DFT results

wurtzite AlN, Co at the Al position, charge +1, spin 5/2, about C3v symmetry, nucleus: N with 1 Co at 1.90 Å and 3 Al at 1.92 Å, 1.9 Å from the atom with the most spin, mean of 4 alike / PBEsol on HSE06 geometries / isotropic hyperfine parameter A_iso of ¹⁴N 4.59 MHz / ¹⁴N anisotropic hyperfine constant b (A∥ = a + 2b) 1.25 MHz / ¹⁴N nuclear quadrupole coupling constant 0.63 MHz / Voronoi spin population of the atom 0.374 electrons